rev-vdW-DF2 run on Ti3Ir2Pt (P4/mmm), (110) surface, 8.1 Å film finished: workfunction = 4.34 eV
r²SCAN run on Rb2CuTaS4 (Fddd, no. 70), (100) facet, film 6.9 angstroms in thickness finished: mean nearest-neighbour distance = 2.497 angstrom, slab thickness between the outermost nuclei = 5.992 angstrom, smallest interatomic separation = 2.139 angstrom
PBEsol run on ZrTi2Ni9 (R-3m, no. 166), (0001) facet, film 6.2 angstroms in thickness finished: calculated band gap = 0.00 eV
r2SCAN+D3(BJ) run on Sn3Ge2 (I-4m2, no. 119), neutral tin self-interstitial (Sn(i)), 30-site supercell finished: mean density of states in a window of roughly ±0.4 eV centred on EF = 0.113 states/eV per atom
BLYP run on Li2ScSbS4 (P2/m) finished: electron band mass = 0.93 mₑ
PBEsol run on MgSn4Se5 (C2/m), Ge substituting for Sn (site 2 of 2), 1 in 12 finished: mean density of states in a window of roughly ±0.4 eV centred on EF = 0.078 states/eV per atom
r²SCAN run on NbRh (Pmma, no. 51), chromium on the niobium site (Cr(Nb)) (site 1 of 2), sublattice concentration 1/12 finished: a = 13.64 angstrom, unit cell dimension b = 2.843 angstrom, lattice constant c = 4.802 angstrom, mean dopant-site bond length (CN = 12) = 2.778 angstrom, volume change per atom = -0.846 %
PBEsol run on Mg3Zn4CdS2Se2Te4 (P1, no. 1) finished: E_f = -0.72 eV atom⁻¹
SevenNet-0 (machine-learned potential) run on Cd2Zn2Se3Te (R3m, no. 160) (remark: without LO-TO splitting) finished: highest phonon wavenumber at q = 0 (without LO–TO splitting) = 195 1/cm
HSEsol run on BaHfS3 (R-3c) finished: calculated Eg^dir = 1.878 eV
r²SCAN run on Ta4V9 (R-3m, no. 166), manganese on the vanadium site (Mn(V)) (6-fold site), sublattice concentration 1/36 finished: a = 4.971 angstrom, lattice constant c = 27.06 angstrom, mean dopant-site bond length (CN = 6) = 2.460 angstrom, volume change per atom = -0.339 %
PBEsol run on Co8B3C (C2/m) finished: mean density of states in a window of roughly ±0.4 eV centred on EF = 1.106 states/eV per atom, maximum phonon frequency at Γ (simulation cell) = 761.1 1/cm